First-principles data

formula  symmetry  functional  bulk elastic modulus [GPa]
Zr2N2S  P-3m1  r²SCAN  168
monoclinic Ag3ZnIn2  C2/c  r²SCAN  76
tetragonal MgInAlO4  P4122  r²SCAN  182
monoclinic C5H11CuNO7S  P21  r²SCAN+rVV10  23
tetragonal Zr4AgIn5  P4/mmm  r²SCAN  97
tetragonal C8H24N2O4S  P42/nmc  r²SCAN+rVV10  20
orthorhombic MnGeO  Imm2  r²SCAN  76
tetragonal Sr4CaMg  P4/mmm  r²SCAN  15
tetragonal Ta2WO6  P42/mnm  r²SCAN+U  238
ThRh2Ge2  I4/mmm  r²SCAN  160
Cu2ScSe3  C2/m  r²SCAN  47
tetragonal La6PdAg  I4/mmm  r²SCAN  35